Simulation summary

A Li-on-Zr substitution in ZrS (zirconium monosulfide) (P4/nmm) (x_Li = 12.5%) was studied in GGA-PBEsol, where its DOS near EF (about ±0.4 eV) equals 0.504 states/eV per atom.
The (100) surface of TiCu4 (Pnma) (8.9 Å thick film) was studied in HSE, where its work function φ equals 4.18 eV.
The (11-20) surface of CuIrS2 (R-3m) (14.3 Å thick film) was studied in OFR2, where its IP equals 5.13 eV.
Within SG4, MgZrSe2 (P63/mmc) (remark: doubtful) is found to have an orientationally averaged electronic relative permittivity εr,∞ of 15.74 and a long-wavelength index of refraction (isotropic average) of 3.967.
Within GGA-PBEsol, a Si-on-P substitution in Sr2CuP2O8 (C2/m) (1/4 substitution) (remark: not the ground state) is found to have an a of 11.51 Å, a b of 5.031 Å, a cell parameter along the c axis of 6.648 Å, an average bond length at the dopant site (4 nearest neighbors) of 1.638 Å and a volumetric strain based on volume per atom of 0.423 %.
A Hf-on-Ti substitution (site 3 of 3) in Ti3Ta2NbRu6 (Fmm2) (1/6 substitution) was studied in r2SCAN+D3(BJ), where its energy of substitution equals 0.18 eV.
Within MACE-MPA-0 (machine-learned potential), a Ge-on-Si substitution (site 2 of 2) in Hf3Si3N8 (C2) (1/6 substitution) is found to have an energy of substitution of 1.68 eV.
Within r²SCAN, the (11-20) surface of ZnInAsSe (R3m) (12.5 Å thick film) is found to have a CBM depth below vacuum of 4.05 eV.